Calculated properties

Al on Y's site next to interstitial O in cubic Y2O3 (space group Ia-3) (charge +2, C1 symmetry) was studied in HSE06 at r2SCAN's lattice, where its average O–O bond length over 2 bonds to the defect O equals 1.419 Å and its average Al–O bond length over 3 bonds to the defect Al equals 1.861 Å.